Computed values

MgCu4O5 (R-3m, #166) / MACE-MPA-0 (machine-learned potential) / energy of formation: -1.0 eV/atom